According to B3LYP, CaInO6I (#149) has a lowest Γ-point phonon frequency excluding acoustic modes (imaginary reported as negative) of 102.8 cm^-1.
At the r²SCAN+D3(BJ) level, lanthanum hafnium oxide (#227) (constrained to the Lu2Hf2O7 lattice) shows a lowest Γ-point phonon frequency excluding acoustic modes (imaginary reported as negative) of 70.43 cm^-1, a mean electronic dielectric constant ε∞ of 4.418, a long-wavelength index of refraction (isotropic average) of 2.102 and a birefringence Δn (ne − no) of 0.000.
According to HSE06 hybrid DFT, Ni3B (R-3c) (on the lattice of Ni3C) has a lowest Γ-point phonon frequency excluding acoustic modes (imaginary reported as negative) of 68.35 cm^-1.
At the BLYP level, silver hexafluoroantimonate(V) (#148) shows a lowest Γ-point phonon frequency excluding acoustic modes (imaginary reported as negative) of 72.62 cm^-1.
According to PET-MAD-S 1.6 (machine-learned potential), Hg5S2Se2Te (#44) has a lowest Γ-point phonon frequency excluding acoustic modes (imaginary reported as negative) of 17.09 cm^-1.
At the r2SCAN meta-GGA level, BaLuO6Br (#149) shows a lowest Γ-point phonon frequency excluding acoustic modes (imaginary reported as negative) of 37.59 cm^-1, a mean electronic dielectric constant ε∞ of 3.561 and a long-wavelength index of refraction (isotropic average) of 1.887.
According to DFT (PBEsol), La2CuZnSi2 (#187) has a lowest Γ-point phonon frequency excluding acoustic modes (imaginary reported as negative) of 91.67 cm^-1, a basal-plane resistivity due to electron-phonon scattering at room temperature of 110.5 μΩ·cm, a phonon-limited electrical resistivity ρc at room temperature of 549.8 μΩ·cm, an EPC constant λ of 1.043 and a mean free path of electrons at room temperature of 1.504 nm.
According to r²SCAN+D3(BJ), BaMg2O3 (Immm) (at 8 GPa) has a lowest Γ-point phonon frequency excluding acoustic modes (imaginary reported as negative) of 133.7 cm^-1, a mean electronic dielectric constant ε∞ of 3.561 and a long-wavelength index of refraction (isotropic average) of 1.887.